With PBEsol+DMFT, we obtain for Ba2FeNbO6 (space group Fm-3m, cubic) (remark: not the ground state) a computed band gap of 2.50 eV. Calculations on Mn5PtPdNi3 (space group Amm2) with PET-OMat-S (machine-learned potential) yield a formation energy from the elements of -0.13 eV atom⁻¹. With DFT-r2SCAN, we obtain for Ba2In7Sn (space group P-4m2, tetragonal) a mean nearest-neighbour distance of 3.096 Å, an a of 5.081 Å, a cell parameter along the c axis of 11.87 Å and a mean distance between the In site and its first-shell neighbors of 2.959 Å. With DFT-r2SCAN, we obtain for NiAl3 (space group P6_3/mmc, hexagonal) a mean atomic volume of 14.1 Å3/atom.